Crystal  Symmetry  System  Functional  Remark  d(Al–Sc) of the most stretched bond at tensile strain ε = 24% [Å]  d(Al–Sc) of the most stretched bond at tensile strain ε = 27% [Å]  d(Al–Sc) of the most stretched bond at tensile strain ε = 30% [Å]  d(Al–Sc) of the most stretched bond at tensile strain ε = 33% [Å]  d(Al–Sc) of the most stretched bond at tensile strain ε = 36% [Å]  d(Al–Sc) of the most stretched bond at tensile strain ε = 39% [Å]
Al3Sc  Pm-3m  L12 structure, in uniaxial strain normal to (110), lateral lattice held  r2SCAN  past the first instability in r2SCAN  3.580  3.666  3.753  3.840  3.926  4.013